## Ge2TeSe (Pm)
HSEsol results
total magnetic moment per atom: 0.00 μB/atom

## YCuS₂ (yttrium copper sulfide) (Pnma)
r²SCAN results
calculated electronic band gap: 1.90 eV

## Sr₂AuSb (strontium gold antimonide) (Fm3̄m)
r²SCAN+rVV10 results
shear modulus: 26 GPa
tensile modulus: 64 GPa

## Ga₄GeSb₂Se (I4̄2m)
AMSET without the carriers' screening of phonons (r²SCAN's bands fitted to HSE06's, with spin-orbit coupling) results
ratio of POP to total scattering rate for holes in the pristine crystal at T = 600 K: 85 %
AMSET p-type PF_best/PF_worst at 600 K and the optimal doping for the best axis: 1.1
p-type PF_max (AMSET, best axis, 600 K): 35.0 μW/(cm K²)
AMSET electrical conductivity at 600 K for a hole concentration of 10¹⁹ cm⁻³: 154 S/cm
hole drift mobility μ computed using AMSET at a carrier density of 10¹⁹ cm⁻³ and 600 K: 96 cm2/V·s

## Sc₃GeN₂ (P6₃/mmc), temperature: 300
HSE results
remark: without scattering by electrons; metallic, and in good metals electrons carry most of the heat; the lattice part leaves out scattering by electrons, so may be too high
κL along the highest-κL direction (BTE, HSE06, 300 K): 9.87 W/m·K
Tr(κL)/3 of the isotope-pure crystal at 300 K from the phonon Boltzmann equation with HSE06: 9.44 W/m·K
BTE-calculated a-axis lattice thermal conductivity κL at T = 300 K at the HSE06 level: 9.87 W/m·K
κL along b at 300 K (BTE, HSE06): 9.87 W/m·K
HSE06 lattice thermal conductivity κ_lat in the c direction at 300 K from the phonon Boltzmann equation: 7.40 W/m·K

## Pr-Rh-In compound PrRhIn₄ (Pmma), (211)-oriented surface
r²SCAN+rVV10 results
surface energy σ: 1.02 J m⁻²

## Cu₂ZnSnTeSe₃ (Cm)
r²SCAN results
total magnetic moment per atom: 0.00 μB/atom

## Ba₁₀Bi₄O₃ (barium bismuth oxide) (I4/mmm), (101)-oriented surface
r²SCAN results
surface energy σ: 0.40 J m⁻²

## TaRuSb (F-43m)
HSE results
calculated minimum vertical gap between the valence and conduction bands: 2.60 eV

## CsAlO₂ (cesium aluminum oxide) (Fd3̄m)
r²SCAN results
calculated density: 4.74 g/cc

## CsCl-type OsAl
r²SCAN results
shear modulus: 133 GPa
tensile modulus: 340 GPa

## LuOF (P2₁/c)
Boltzmann equation in the hybrid HSE06 results
off-diagonal fraction κOD/κL at 300 K from phonon Boltzmann transport at the HSE06 level: 4.14 %
lattice thermal conductivity anisotropy ratio κ_max/κ_min at 300 K (BTE, HSE06): 1.67
smallest eigenvalue of κ_lat (HSE06, phonon BTE, T = 300 K): 5.30 W/m·K
mean ratio of phonon linewidth to phonon frequency at 300 K from the Boltzmann equation with HSE06 force constants: 2.08 %
average lattice thermal conductivity at 300 K from the Boltzmann transport equation (HSE06): 7.14 W/m·K
κl,avg (HSE06, T = 300 K, grain size 20 nm): 3.32 W/m·K